Simulation summary

Within DFT (r2SCAN), Ca2CuAuN (space group No. 11) is found to have an interband ε2 (0.5 eV) of 14, an interband ε2 (0.75 eV) of 9.3, an interband ε2 (1 eV) of 6.3, an interband ε2 (1.25 eV) of 3.9, an interband ε2 (1.5 eV) of 5.8 and an interband ε2 (2 eV) of 9.8.